Calculations on TiPdSi$_{2}$ in Pmn2$_{1}$ with DFT (PBEsol) yield a lattice constant a of 3.907 Å, a lattice constant b of 5.731 Å, a lattice constant c of 5.040 Å, a density of 6.194 g/cm³ and a mean distance to the nearest neighbour of 2.529 Å.